Compound; Symmetry; Functional; Result
PbPtP2O8; C2/m, No. 12; DFT (r2SCAN); "n(P 3p) per atom summed over filled states 1.1; phosphorus 3p band centre (filled states only, valence band top at zero) -5.87 eV; n(O 2p) per atom summed over filled states 5.0; oxygen 2p band centre (filled states only, valence band top at zero) -3.81 eV"
Ba6O3NF2; C2/m, No. 12; DFT (r2SCAN); "n(Ba 5p) per atom summed over filled states 5.9; normalized first moment of the occupied Ba 5p projected density of states about EF -14.20 eV; n(O 2p) per atom summed over filled states 5.3; normalized first moment of the occupied O 2p projected density of states about EF -4.02 eV; n(N 2p) per atom summed over filled states 4.7; normalized first moment of the occupied N 2p projected density of states about EF -1.94 eV"
Au2CaGe; Pnma, No. 62; DFT (r2SCAN); "n(Au 5d) per atom summed over filled states 9.7; normalized first moment of the occupied Au 5d projected density of states about EF -4.73 eV; n(Ge 4s) per atom summed over filled states 1.7; normalized first moment of the occupied Ge 4s projected density of states about EF -8.59 eV; n(Ge 4p) per atom summed over filled states 3.4; normalized first moment of the occupied Ge 4p projected density of states about EF -3.16 eV"
NiY2P2; P6_3/mmc, No. 194; DFT (r2SCAN); "n(Y 4d) per atom summed over filled states 2.0; n(Ni 3d) per atom summed over filled states 8.9; normalized first moment of the occupied Ni 3d projected density of states about EF -1.82 eV; n(P 3p) per atom summed over filled states 4.0; normalized first moment of the occupied P 3p projected density of states about EF -3.26 eV"
CeAl2Ge2; P-3m1; DFT (r2SCAN); "n(Ce 5d) per atom summed over filled states 2.1; normalized first moment of the occupied Ce 5d projected density of states about EF -2.85 eV; n(Ce 4f) per atom summed over filled states 1.2; normalized first moment of the occupied Ce 4f projected density of states about EF -0.55 eV; n(Al 3p) per atom summed over filled states 1.8; normalized first moment of the occupied Al 3p projected density of states about EF -4.82 eV"
Au3Y8Te4Se; R-3m, No. 166; r²SCAN+rVV10; "n(Y 4d) per atom summed over filled states 2.1; normalized first moment of the occupied Y 4d projected density of states about EF -2.71 eV; n(Au 5d) per atom summed over filled states 9.5; normalized first moment of the occupied Au 5d projected density of states about EF -5.29 eV; n(Te 5s) per atom summed over filled states 1.6; normalized first moment of the occupied Te 5s projected density of states about EF -12.32 eV"
Hg3TlF7; C2/m, No. 12; DFT (r2SCAN); "n(F 2p) per atom summed over filled states 5.7; fluorine 2p band centre (filled states only, valence band top at zero) -2.85 eV"
KCaAcCl6; P-31c; r²SCAN+rVV10; "n(K 3p) per atom summed over filled states 6.0; potassium 3p band centre (filled states only, valence band top at zero) -10.79 eV; n(Ac 6d) per atom summed over filled states 1.5; n(Ac 5f) per atom summed over filled states 0.5; actinium 5f band centre (filled states only, valence band top at zero) -0.83 eV; n(Cl 3p) per atom summed over filled states 5.6"
Rh5Mg2SiP2; P4/mbm, No. 127; DFT (r2SCAN); "n(Rh 4d) per atom summed over filled states 8.4; normalized first moment of the occupied Rh 4d projected density of states about EF -3.36 eV; n(Si 3p) per atom summed over filled states 2.9; normalized first moment of the occupied Si 3p projected density of states about EF -4.18 eV; n(P 3p) per atom summed over filled states 3.6; normalized first moment of the occupied P 3p projected density of states about EF -6.15 eV"
cubic lead scandium tantalate; -; DFT (r2SCAN); "n(Pb 6s) per atom summed over filled states 1.9; lead 6s band centre (filled states only, valence band top at zero) -5.86 eV; n(Pb 6p) per atom summed over filled states 0.8; lead 6p band centre (filled states only, valence band top at zero) -3.02 eV; n(Sc 3d) per atom summed over filled states 1.2; scandium 3d band centre (filled states only, valence band top at zero) -2.90 eV"
Ni6Mg2C; Fm-3m, No. 225; DFT (r2SCAN); "n(Ni 3d) per atom summed over filled states 8.9; normalized first moment of the occupied Ni 3d projected density of states about EF -1.98 eV; n(C 2p) per atom summed over filled states 3.5; normalized first moment of the occupied C 2p projected density of states about EF -5.94 eV"
ordered Rb0.5K0.5Cl3; P2/m, No. 10; r²SCAN+rVV10; "n(Rb 4p) per atom summed over filled states 6.0; rubidium 4p band centre (filled states only, valence band top at zero) -8.73 eV; n(K 3p) per atom summed over filled states 6.0; potassium 3p band centre (filled states only, valence band top at zero) -11.75 eV; n(Cl 3p) per atom summed over filled states 5.3; chlorine 3p band centre (filled states only, valence band top at zero) -1.68 eV"
CsCa(NO2)3; R3; DFT (r2SCAN); "n(Cs 5p) per atom summed over filled states 6.0; cesium 5p band centre (filled states only, valence band top at zero) -6.15 eV; n(N 2p) per atom summed over filled states 2.6; nitrogen 2p band centre (filled states only, valence band top at zero) -5.98 eV; n(O 2p) per atom summed over filled states 4.5; oxygen 2p band centre (filled states only, valence band top at zero) -3.61 eV"
CoMgY; Cmcm, No. 63; DFT (r2SCAN); "n(Y 4d) per atom summed over filled states 2.3; normalized first moment of the occupied Y 4d projected density of states about EF -1.84 eV; n(Co 3d) per atom summed over filled states 7.9; normalized first moment of the occupied Co 3d projected density of states about EF -2.20 eV"
Al6Y2La; P6/mmm, No. 191; DFT (r2SCAN); "n(Al 3p) per atom summed over filled states 2.2; normalized first moment of the occupied Al 3p projected density of states about EF -2.62 eV"
Ta9O25As; I-4, No. 82; DFT (r2SCAN); "n(Ta 5d) per atom summed over filled states 2.3; tantalum 5d band centre (filled states only, valence band top at zero) -3.76 eV; n(As 4s) per atom summed over filled states 0.5; arsenic 4s band centre (filled states only, valence band top at zero) -8.73 eV; n(As 4p) per atom summed over filled states 1.1; arsenic 4p band centre (filled states only, valence band top at zero) -4.98 eV"